Formula  Symmetry  System  Theory  Remark  Result
In-Ga-Zn oxide (amorphous, 3:1:1 metal atomic ratio)  -  In atom (bonded to 6 O; 3.69 Å from the defect) at an O vacancy holding one H (charge +1; as H on metal; the missing O was bonded to 3 In; nearest metals In at 2.0 Å, In at 2.1 Å, In at 2.2 Å, In at 3.2 Å and Ga at 3.6 Å)  LAK on r2SCAN geometries  such values missed their lab check, which had only other elements; a learned potential made the glass  ¹¹⁵In quadrupole coupling C_Q (eQV_zz/h) -286 MHz
Ru  Fm-3m  intrinsic stacking fault on (111), under 2% compressive biaxial strain in the plane  r2SCAN  rough  normal displacement across the fault (positive for expansion) -0.09 Å
clean β-Si3N4(0001) surface  -  etch step *NH2 + *NH → *N + NH3(g) (NH3 forming from NH2 and a neighbouring NH; once the site has reacted with 3 HF), 1.50 nm² slab cell  rev-vdW-DF2//r2SCAN+rVV10  not checked against measurements; the surface is metastable, as it has a lower form  desorption energy of the product molecule 2.16 eV
gaseous Pt(CH3)2(CO)2  -  -  PBE0-D3(BJ)  -  permanent dipole moment 0.98 D; E_HOMO -7.71 eV; theoretical frontier orbital energy gap 5.66 eV; zero-point vibration energy 236.0 kJ/mol; S° at 298 K 414 J/(mol K)
Ge-O bond cleavage in GeH3-OH by HF2⁻ in aqueous solution  -  3 additional explicit water molecules, 1 M etchant, associative mechanism  PBE0-D3(BJ)/SMD//B3LYP-D4  this method missed its lab check; no saddle was found, so a constrained structure stands in for it  activation free energy ΔG‡ from the isolated reactants to TS1 at 25 °C (H transfer with formation of the Ge-F bond) 57.0 kJ/mol; Gibbs free energy of TS2 (Ge–O bond cleavage) relative to the separated reactants at 25 °C 32.5 kJ/mol
the gas-phase dissociation W(NH2)⁺ → W⁺ + NH2  -  -  ωB97M-V//ωB97X-D3(BJ)  not checked against measurements  E_diss at 0 K 4.56 eV
one Au atom on defect-free freestanding single-layer GaSe  -  -  RPBE on r2SCAN+rVV10 geometries  not checked against measurements; may not be converged; a trap on the path costs more to leave  Eb for penetration through the sheet, from the landing site 1.10 eV
HfCp(NMe2)3 adsorbed on bare RuAl(110)  -  undissociated, 1.00 molecules/nm²  r2SCAN+rVV10  partly dissociated, with a bond stretched by over 18%; at best metastable, as a reacted form is lower in r2SCAN+rVV10  Bader net charge on the adsorbed molecule or its fragments -0.73 e; ΔΦ -1.41 eV
dried amorphous SiO2 surface with strained, exposed Si and a free OH density of 1.4 nm⁻²  -  surface Si atom (bonded to 3 O, and to O of the adsorbate; 1.3 Å below the adsorbate-free surface's top heavy atom) beside reacted MoOCl4 (inserted into a surface Si-O bond), surface concentration Γ = 0.69 nm⁻²  r2SCAN ΔSCF on r2SCAN+rVV10 geometries  its lab check passed, but had no case like this; one small patch, and a learned potential made the glass; the surface is metastable, as it has a lower form; other products may be lower  Si 2p3/2 core ionization energy (relative to the vacuum level of the surface with no adsorbate, calibrated using one experimental peak) 109.09 eV; Si 2p3/2 binding energy shift relative to the substrate peak 0.28 eV; initial-state part of BE(Si 2p3/2) − BE(substrate Si 2p3/2) 0.47 eV; screening component of the substrate-referenced silicon 2p3/2 binding-energy shift -0.19 eV
gaseous InMe3(C2H4)  -  name: (ethylene)trimethylindium  binary-encounter-Bethe (BEB) theory on Hartree-Fock orbitals with an ωB97M-V threshold  not checked against measurements  electron collisional ionisation rate coefficient in a Maxwellian plasma with kT_e = 2 eV 6.7e-16 m³/s; electron collisional ionisation rate coefficient in a Maxwellian plasma with kT_e = 3 eV 4.6e-15 m³/s; electron collisional ionisation rate coefficient in a Maxwellian plasma with kT_e = 5 eV 2.7e-14 m³/s; electron collisional ionisation rate coefficient in a Maxwellian plasma with kT_e = 10 eV 1.3e-13 m³/s
wurtzite gallium nitride  -  F–O defect pair (F(i)–O(N)), charge +1, spin 1/2, about C1 symmetry, nucleus: Ga with 4 N at 1.94 to 1.95 Å, 1.95 Å from the atom with the most spin  DD-PBE0 on HSE06 geometries  this charge is never the stable one  CQ(⁶⁹Ga) 15.9 MHz; N↑ − N↓ in the atom's Voronoi cell -0.007 electrons
benzene adsorbed on bare TiN(100)  -  undissociated, 0.86 molecules/nm²  rev-vdW-DF2  the same calculation in r2SCAN+rVV10 missed its lab check  E_ads (negative for stable adsorption) -0.64 eV
aluminum nitride (AlN)  P6_3mc  Cd substituting for Al at the I1 intrinsic stacking fault on (0001), q = -1  HSE06 on r2SCAN geometries  not checked against measurements  dopant segregation energy at the site closest to the fault plane, taken from the side of the polar fault with the lower dopant energy, negative values meaning segregation is favored 0.098 eV; minimum segregation energy over sites near the planar fault, for the side of the polar fault on which the defect has the lower energy, negative if bound to the fault -0.062 eV
In-Ga-Zn oxide (amorphous, 5:1:3 metal atomic ratio)  -  Zn atom (with a share of the trapped electrons; neighbours O at 1.97, 2.02 and 2.04 Å; nearest metal Zn at 2.51 Å; 1.67 Å from the defect) at an O vacancy (charge 0; the missing O was bonded to 2 In and 2 Zn; nearest metals Zn at 1.7 Å, Zn at 1.8 Å, In at 2.4 Å, In at 2.7 Å and Zn at 2.7 Å)  HSE06 on r2SCAN geometries  such values missed their lab check; a learned potential made the glass  C_Q (e²qQ/h) of ⁶⁷Zn -10.7 MHz; electric field gradient asymmetry parameter 0.10
isolated system of one neutral germanium atom and one neutral antimony atom  -  lowest potential curve found, separated-atom asymptote set to zero  scalar-relativistic PBE0  not checked against measurements  interaction energy ΔE_int at 0.3 Å 9833.5 eV; interaction energy ΔE_int at 0.35 Å 6630.3 eV; interaction energy ΔE_int at 0.4 Å 4685.4 eV; interaction energy ΔE_int at 0.45 Å 3308.2 eV; interaction energy ΔE_int at 0.5 Å 2366.3 eV; interaction energy ΔE_int at 0.6 Å 1313.7 eV
intermediate of the gas-phase silylation Pt(acac)2 + SiH4 → Pt(SiH3)(acac) + Hacac  -  singlet, whose only reacting bonds are the old Pt-O and the new Pt-Si; Hacac: acetylacetone (enol), acac: acetylacetonate  ωB97M-V//ωB97X-D3(BJ)  not checked against measurements  ΔH_298 with respect to the isolated reactants -31.0 kJ/mol
pristine W(110)  -  ordered monolayer of the carboxylic acid C9H18O2 (R-COOH → RCOO* + ½ H2, R = octyl), Γ = 4.04 molecules nm⁻², 2/cell  BEEF-vdW on rev-vdW-DF2 geometries  this kind of calculation missed its lab check; such changes were mostly too negative; a carboxylate has bent over, and binds through its carbon too  Φ_coated − Φ_uncoated -1.45 eV
an α-In2Se3-type monolayer of Ga2Se3  -  at +4% biaxial strain, in a form that is polar, but stacked as AbBaC, on the polar form's lattice  r2SCAN  not checked against measurements  E − E_polar 2.55 meV per 5-atom cell
the gas-phase dissociative ionization e⁻ + CClBr2I → CBr2I⁺ + Cl + 2 e⁻  -  -  ωB97M-V//ωB97X-D3(BJ)  -  thermodynamic threshold energy at 0 K 10.60 eV
a-InGaZnO4 (low density, 5.53 g/cc)  -  Ga atom (bonded to 5 O at 1.83 to 2.19 Å), quenched sample no. 2, free of defects  LAK on r2SCAN geometries  such values missed their lab check; a learned potential made the glass  ⁷¹Ga NMR quadrupolar coupling parameter C_Q 25.8 MHz
InP  F-43m  Ca on In's site at the intrinsic stacking fault on (111), charge -1  HSE06 on r2SCAN geometries (VASP)  not checked against measurements; uncertain by about 0.005 eV from the potential step across the fault  dopant segregation energy at the site closest to the fault plane, taken from the side of the polar fault with the lower dopant energy, negative values meaning segregation is favored -0.059 eV
zinc-blende AlAs  F-43m  F on As's site, charge +2, F relaxed off the site, no free-carrier scattering, 1e20 defects/cm³  r2SCAN + T-matrix and Boltzmann transport  this method missed its lab check on dopants that give free carriers  lattice thermal conductivity κL at 300 K in the mass-only approximation for defect scattering 60.9 W/m·K
MoO2I adsorbed on the Mo (110) facet  -  -  r2SCAN+rVV10//rev-vdW-DF2  the same calculation in rev-vdW-DF2 missed its lab check on binding energies; a bond is so stretched that an adsorbate may be little more than its pieces; some starts fell apart, so it may be short-lived  ΔG of adsorption at 200 °C and a pressure of 10 Pa, harmonic adsorbate model -5.24 eV; ΔG of adsorption at 300 °C and a pressure of 10 Pa, harmonic adsorbate model -4.93 eV; ΔG of adsorption at 400 °C and a pressure of 10 Pa, harmonic adsorbate model -4.62 eV
Ga/F co-doped o-Hf0.5Zr0.5O2 (nonpolar Pbcn, Ga on 3.12% of cation sites, F on 1.56% of anion sites)  -  no applied stress, one SQS realization with cell contents Zr16Hf15GaO63F  r2SCAN  not checked against measurements  energy relative to the polar orthorhombic Pca2_1 phase 38.8 meV per formula unit
otherwise Cl-covered Si(001)-2×1  -  reaction BH3(g) → BH2* + H* (dissociative adsorption) at the two atoms of one dimer (bare Si and bare Si), 2.36 nm² cell  HSE06-D3(BJ)//r2SCAN+rVV10 with a CCSD(T) cluster correction  not checked against measurements  reaction energy with the separated reactants as the zero of energy, to the product -2.15 eV
CF3 adsorbed on the Cu (111) facet  -  -  RPBE//rev-vdW-DF2  the same calculation in rev-vdW-DF2 missed its lab check  formation energy (gas-phase references: HF, CH4, H2) 3.61 eV
oxygen adatom layer on the HfN(100) surface exposing both hafnium and nitrogen  -  slab cell with a surface area of 1.03 nm²  harmonic free energies on rev-vdW-DF2  not checked against measurements; rough, and ignores reactions; a lower bound, as no denser layer was counted  equilibrium adsorbate coverage at 200 °C, p(O2) = 10 Pa 6.8 per nm²; equilibrium adsorbate coverage at 300 °C, p(O2) = 10 Pa 6.8 per nm²; equilibrium adsorbate coverage at 400 °C, p(O2) = 10 Pa 6.8 per nm²
ionizing collision of an electron with a free NiHBr molecule producing NiH + Br⁺ + 2e  -  -  ωB97M-V//ωB97X-D3(BJ)  not checked against measurements  thermodynamic threshold energy at 0 K 14.46 eV
4H-SiC  P63mc  Be on Si's site, in its lowest form at each charge  HSE06  the spin is unsure; not checked against measurements  ε(0/-1) − E_VBM at ΔV/V = -1.5% (hydrostatic) 0.437 eV; ε(0/-1) − E_VBM at ΔV/V = +1.5% (hydrostatic) 0.421 eV; thermodynamic transition level ε(0/-1) relative to the valence band maximum under -2% biaxial strain in the (001) plane 0.473 eV; thermodynamic transition level ε(0/-1) relative to the valence band maximum under +2% biaxial strain in the (001) plane 0.299 eV; defect level E(0/-1) − Ev in the most stable orientation, uniaxially stressed along [100] to -1% strain 0.381 eV; defect level E(0/-1) − Ev in the most stable orientation, uniaxially stressed along [100] to +1% strain 0.376 eV
the gas-phase reaction GeCl4 + H2O → GeCl3(OH) + HCl  -  -  transition-state theory on CCSD(T)//PBE0-D3(BJ)  not checked against measurements; the barrier from the reactants' complex may be much higher  log10 of the pseudo-first-order rate constant in s⁻¹ at 100 Pa of co-reactant and 200 °C -8.2; log10 of the pseudo-first-order rate constant in s⁻¹ at 100 Pa of co-reactant and 300 °C -6.3; log10 of the pseudo-first-order rate constant in s⁻¹ at 100 Pa of co-reactant and 400 °C -4.8
dicopper antimonide (Cu2Sb)  P4/nmm  -  r2SCAN  not checked against measurements  G/A (ballistic) across (001) 0.564 ×10¹⁵ S/m²; G/A (ballistic) across (100) 0.690 ×10¹⁵ S/m²; G/A (ballistic) across (110) 0.677 ×10¹⁵ S/m²; G/A (ballistic) across (101) 0.646 ×10¹⁵ S/m²; G/A (ballistic) across (111) 0.652 ×10¹⁵ S/m²; mean ballistic G/A, averaged over all planes 0.642 ×10¹⁵ S/m²
diamond-cubic germanium  -  Ta in an interstitial position (Ta(i))  r2SCAN  this charge state isn't settled  Q_Bader(Ta), q = +2 1.03 e